{"compound": "TaW(100) surface", "space_group": "#65", "system": "11.3 Å film", "method": "vdW-DF", "WF [eV]": 3.5}
{"compound": "HfPtSi2(010) surface", "space_group": "#31", "system": "22.8 Å film", "method": "DFT-PBEsol", "WF [eV]": 3.8}
{"compound": "Cu2Sb-type MnAlGe", "space_group": "P4/nmm", "system": "(001) surface, 11.7 Å film", "method": "DFT-PBE", "WF [eV]": 4.6}
{"compound": "3R-CaSi2(10-11) surface", "system": "9.7 Å film", "method": "DFT (r2SCAN)", "WF [eV]": 4.0}
{"compound": "ordered PdGe0.5Si0.5(100) surface", "space_group": "#31", "system": "3.5 Å film", "method": "DFT-PBEsol", "WF [eV]": 4.7}
{"compound": "L12 Ni3Fe(111) surface", "system": "8.1 Å film", "method": "DFT (r2SCAN)", "WF [eV]": 5.1}
{"compound": "GeSb2SeTe3", "space_group": "#160", "system": "atomically thin sheet, 2 layers", "method": "rev-vdW-DF2", "remark": "doubtful", "WF [eV]": 4.2}
{"compound": "ordered BiTe0.5Se0.5(11-20) surface", "space_group": "#166", "system": "9.4 Å film", "method": "DFT-PBEsol", "WF [eV]": 3.9}
{"compound": "MgRh", "system": "(110)-oriented film, about 11 Å thick, with Ir for the outermost Rh", "method": "DFT-PBEsol", "WF [eV]": 4.4}
{"compound": "MgHg2", "system": "(001)-oriented film, about 14 Å thick (on the ordered crystal's own axes)", "method": "DFT-PBEsol", "WF [eV]": 4.1}
{"compound": "FeNiTe2(11-20) surface", "space_group": "#164", "system": "7.8 Å film", "method": "DFT-PBEsol", "remark": "doubtful", "WF [eV]": 4.3}
{"compound": "Ti3NbAl2C2", "space_group": "P3m1", "system": "(11-20) surface, 4.6 Å film", "method": "DFT-PBE", "WF [eV]": 3.7}
{"compound": "NbSSe", "space_group": "P63mc", "system": "sheet, 2 layers", "method": "PBE+D3(BJ)", "remark": "doubtful", "WF [eV]": 5.8}
{"compound": "CuAu-type NaBi(101) surface", "system": "16.9 Å film", "method": "DFT-PBE", "WF [eV]": 3.5}
{"compound": "VNbC2(110) surface", "space_group": "#123", "system": "8.7 Å film", "method": "DFT-PBE", "WF [eV]": 3.8}
{"compound": "NiAs-type VP(11-20) surface", "system": "12.4 Å film", "method": "DFT (r2SCAN)", "WF [eV]": 4.6}
{"compound": "ZrSeTe", "space_group": "#156", "system": "atomically thin sheet, 4 layers", "method": "optB88-vdW", "remark": "doubtful", "WF [eV]": 5.0}
{"compound": "NbReSi4(100) surface", "space_group": "#12", "system": "7.9 Å film", "method": "DFT-PBE", "WF [eV]": 4.8}
{"compound": "GeSiCSn", "space_group": "P3m1", "system": "(11-20) surface, 5.6 Å film", "method": "DFT-PBE", "WF [eV]": 5.0}
{"compound": "LaMn2Ge2(101) surface", "space_group": "#139", "system": "11.4 Å film", "method": "DFT-PBE", "WF [eV]": 4.4}
{"compound": "TiVO4", "space_group": "P-421m", "system": "(100) surface, 6.8 Å film", "method": "DFT-PBEsol", "WF [eV]": 5.4}
{"compound": "Ta3Ga2", "system": "(100)-oriented film, about 10 Å thick, with Pb for the outermost Ga", "method": "DFT-PBE", "WF [eV]": 3.8}
{"compound": "RuCoSi2", "system": "(001)-oriented film, about 9 Å thick", "method": "MS2", "WF [eV]": 4.4}
{"compound": "Cr3MnGaAl", "space_group": "P4mm", "system": "(110) surface, 8.2 Å film", "method": "DFT (LDA)", "remark": "doubtful", "WF [eV]": 4.9}
{"compound": "TaNbWC3(010) surface", "space_group": "#44", "system": "8.9 Å film", "method": "WC", "WF [eV]": 3.8}
{"compound": "AlSb", "system": "(100) film, about 14 Å thick, with P for the outermost Sb", "method": "PW91", "WF [eV]": 4.4}
{"compound": "TiNb2N3(010) surface", "space_group": "#63", "system": "7.6 Å film", "method": "DFT (r2SCAN)", "WF [eV]": 3.8}
{"compound": "MoCo2B4(001) surface", "space_group": "#71", "system": "12.4 Å film", "method": "DFT (r2SCAN)", "WF [eV]": 5.1}
{"compound": "OsSb2(100) surface", "space_group": "#58", "system": "6.0 Å film", "method": "hybrid DFT (HSE06)", "remark": "doubtful", "WF [eV]": 4.8}
{"compound": "C54 TiSi2(010) surface", "space_group": "#70", "system": "6.1 Å film", "method": "DFT-PBEsol", "WF [eV]": 4.7, "expt.": "TiSi2 (Fddd): work function 4 eV"}
{"compound": "CrWB2(010) surface", "space_group": "#38", "system": "9.1 Å film", "method": "DFT (LDA)", "remark": "doubtful", "WF [eV]": 5.0}
{"compound": "ordered PtGe0.5Si0.5(010) surface", "space_group": "#11", "system": "7.3 Å film", "method": "DFT-PBEsol", "WF [eV]": 4.8}